Calculated properties

We ran HSE06-D3(BJ)//r2SCAN+rVV10 on the reaction O-H* + MoOCl4 → O-MoOCl3* + HCl at a full inhibitor layer of acetic acid (bound by AcOH + OH* → C2H3O2* + H2O; 5.4 per nm²), less one molecule per cell, on amorphous Al<sub>2</sub>O<sub>3</sub> surface with an OH density of 7.2 nm⁻² (slab cell with a surface area of 1.11 nm²) (remark: not checked against measurements; a surface atom is drawn up, over an unknown barrier; one patch of a glass that a learned potential made; the reference layer relaxed to a lower form; the slab has a lower form) and found that its reaction energy from the separated reactants to the adsorbed products is 0.36 eV and its net reaction energy with reactants and products at infinite separation is 0.48 eV.
We ran HISS on interstitial oxygen in amorphous indium gallium zinc oxide (In:Ga:Zn = 2:1:1) (site hosting a peroxide (O₂²⁻) unit at defect charge 0, one O lying 2.12 and 2.22 Å from two In atoms, the other 2.01 Å from Zn and 2.16 Å from In) (remark: a learned potential made the glass; not checked against measurements, and a related check on crystals missed; one site in one model) and found that its (-2/0) charge transition level below the CBM is 0.86 eV and its (-2/0) charge transition level above the VBM is 2.31 eV.
We ran harmonic transition-state theory on r2SCAN+rVV10//rev-vdW-DF2 on the reaction AlH<sub>3</sub>Cl* + TaCl<sub>4</sub>* → TaHCl<sub>4</sub>* + AlH<sub>2</sub>Cl* on the Al-terminated Al<sub>3</sub>Ta(110) surface (remark: the same calculation in rev-vdW-DF2 missed its lab check on barriers; a lower path, on which other bonds change too, may exist) and found that its log10 of the reverse rate coefficient in s⁻¹ per surface site at 300 °C, for unit coverages of the reacting species is 6.1.
We ran r2SCAN+rVV10//rev-vdW-DF2 on Co(CH2CHCH2)(CO)3 adsorbed on Si-terminated CoSi2(111) (remark: the same calculation in rev-vdW-DF2 missed its lab check; an adsorbed state has a lower form, perhaps behind a barrier) and found that its adsorption energy E<sub>ads</sub> (negative = bound) is -0.62 eV and its formation energy referenced to solid Co and gas-phase CH<sub>4</sub>, H<sub>2</sub>O and H<sub>2</sub> is 9.80 eV.
When the etch step (*Ge)GeCl3 → *GeCl + GeCl2(g) (GeCl2 leaving; once the site has reacted with 2 Cl2) on Si0.5Ge0.5(100)-(2×1), with one Cl on each dimer atom (at a site where one Ge atom starts bonded to Cl at 2.17, Cl at 2.17, Cl at 2.18, Ge at 2.57 Å, 1.22 nm² cell) is calculated with rev-vdW-DF2//r2SCAN+rVV10 (remark: not checked against measurements; includes the strain of a crowded layer; one random arrangement of the alloy), the reaction energy to the adsorbed products, before desorption is -0.48 eV.
When bis(diethylamino)silane adsorbed on a full inhibitor layer of aniline (bound by aniline → C6H6N* + ½ H2; 2.0 per nm²), less one molecule per cell, on bare (110) face of tungsten (1.48 nm² supercell, gas pressure 10 Pa) is calculated with transition-state theory on optB88-vdW//r2SCAN+rVV10 (remark: not checked against measurements; with estimated vibrations), the base-10 logarithm of the equilibrium fractional coverage of the intact adsorbate at 250 °C, without reactions is 0.0.
We ran r2SCAN on V_Si on LuSi(010) (CrB prototype, Lu termination) (ideal surface with the energetically preferred termination) (remark: this method missed its lab check on pure metals' adatoms; uses lower magnetic states in which it wasn't relaxed; this ideal face wouldn't be stable in equilibrium) and found that its barrier height for migration along the [001] direction is 2.67 eV, its sum of formation and migration energies for diffusion along [001], stoichiometric composition at 300 °C is 4.27 eV, its diffusion barrier E<sub>m</sub> perpendicular to [001] is 2.96 eV and its activation energy for diffusion perpendicular to [001] (formation + migration), stoichiometric crystal at 300 °C is 4.56 eV.
We ran PBEsol on rescaled r2SCAN geometries on cleavage through a sheet of Sn on Cu sites in the (111) plane of Cu in Fm-3m (4.52 Sn per nm² or 1 per 4 primitive cells of the plane, neutral cell, cut between atomic planes 2.06 Å apart) (remark: not checked against measurements) and found that its change in unrelaxed cleavage energy per Sn atom with respect to the pristine crystal is -1.15 eV, its σ<sub>max</sub> of the rigid traction–separation curve (estimated at the r²SCAN peak position) is 18.4 GPa and its peak traction change Δσ<sub>max</sub>/σ<sub>max</sub>,0 relative to the pure crystal (estimated at the r²SCAN peak opening) is -22.4 %.
We ran rev-vdW-DF2//r2SCAN+rVV10 on the reaction [C6H5N]H* + Ru(EtCp)2 → [C6H5N]Ru(EtCp)* + EtCpH (Ru(EtCp)2 = bis(ethylcyclopentadienyl)ruthenium) at a full inhibitor layer of aniline (bound by aniline → C6H6N* + ½ H2; 2.0 per nm²) on bare (0001) face of cobalt (slab cell with a surface area of 1.47 nm²) (remark: not checked against measurements) and found that its energy of the transition state with respect to the separated reactants is 1.56 eV, its activation barrier from the adsorbed state is 2.56 eV, its reaction energy from the separated reactants to the adsorbed products is 1.53 eV and its net reaction energy with reactants and products at infinite separation is 0.29 eV.
When tetrakis(dimethylamido)hafnium adsorbed on a full inhibitor layer of 3-hexyne (bound by hexyne + H* → C6H11*; 2.5 per nm²), less one molecule per cell, on amorphous HfO2 with 6.7 OH per nm² (1.19 nm² cell) is calculated with transition-state theory on rev-vdW-DF2//r2SCAN+rVV10 (remark: not checked against measurements; one patch of a glass that a learned potential made; with estimated vibrations), the Arrhenius E<sub>des</sub> for intact molecular desorption at 250 °C is 0.74 eV, the log10[k<sub>des</sub>,mol (s⁻¹)] at 150 °C is 10.2, the log10[k<sub>des</sub>,mol (s⁻¹)] at 250 °C is 11.9 and the log10[k<sub>des</sub>,mol (s⁻¹)] at 350 °C is 13.1.
When the reaction O-SiH(NMe2)2* + H2O → O-SiH(NMe2)(OH)* + HNMe2 (co-reactant's ligand exchange; following O-H* + SiH(NMe2)3 → O-SiH(NMe2)2* + HNMe2; the grafted Si is bonded to one O of the surface) on amorphous SiO<sub>2</sub> surface with an OH density of 4.1 nm⁻² (lateral cell area of 1.45 nm²) is calculated with HSE06-D3(BJ)//r2SCAN+rVV10 (remark: not checked against measurements; one patch of a glass that a learned potential made; the by-product is still bonded), the reaction energy from separated reactants to adsorbed products, before desorption is -0.39 eV and the product desorption energy is 0.18 eV.
We ran harmonic transition-state theory on RPBE//rev-vdW-DF2 on the surface reaction cyclo[CH(SiH<sub>2</sub>)CHCHCHCH](ads) → cyclo[CH(SiH)CHCHCHCH](ads) + H(ads) on CoSi(100) with mixed Co/Si termination and found that its log10(k<sub>f</sub>/s⁻¹) at 200 °C is 10.2, its log10(k<sub>f</sub>/s⁻¹) at 300 °C is 10.8 and its log10(k<sub>f</sub>/s⁻¹) at 400 °C is 11.3.